Calculated properties

* monolayer α-In2Se3-type Al2Se2Te whose planes run Se, Al, Te, Al, Se from the bottom, coherent polarization switching at fixed lattice, from fourfold-coordinated metal at the bottom and sixfold at the top, s = path length over all atoms: r2SCAN+rVV10 (remark: not checked against measurements) electrostatic potential step ΔV at path length s = 0.3 Å (upper minus lower vacuum) -1.70 V, electrostatic potential step ΔV at path length s = 0.61 Å (upper minus lower vacuum) -1.62 V, electrostatic potential step ΔV at path length s = 0.93 Å (upper minus lower vacuum) -1.46 V, electrostatic potential step ΔV at path length s = 1.25 Å (upper minus lower vacuum) -1.27 V, electrostatic potential step ΔV at path length s = 1.51 Å (upper minus lower vacuum) -1.06 V, electrostatic potential step ΔV at path length s = 1.91 Å (upper minus lower vacuum) -0.64 V